Calculated properties

We ran MACE-MPA-0 (machine-learned potential) on Hg2Mg2SSe3 [P3m1] and found that its heat of formation is -0.73 eV atom⁻¹.
We ran MACE-MPA-0 (machine-learned potential) on sulvanite-type NbCu3Te4 [P-43m] and found that its heat of formation is -0.12 eV atom⁻¹.